Calculated properties

| Crystal | Case | Theory | Remark | Result |
|---|---|---|---|---|
| a-SiO$_{2}$ with 4.1 surface OH sites per nm² | band of the rock of CH2 bonded to two C (mixed with the skeletal bend at CH2 bonded to two C; the lower in wavenumber of 2 such; one mode per cell) at the reacting site after the step O-H* + SiMe3(NC4H8) → O-SiMe2(NC4H8)* + CH4, 1.5 nm² cell | r2SCAN+rVV10 | one small patch, and a learned potential made the glass; the product may have lower forms | proportion of the band due to the named motion 53 % |
| reaction 2 Ni(PF3)4(g) + 9/4 [AlH(CH3)2]2(g) → Ni2Al3(s) + 3/2 Al(CH3)3(g) + 8 PF3(g) + 9/2 CH4(g) | - | ωB97M(2) with measured sublimation enthalpies and rev-vdW-DF2's formation energy of the solid | the same calculation in ωB97M-V missed its lab check | ΔH$_{rxn}$(298 K) 3.23 eV |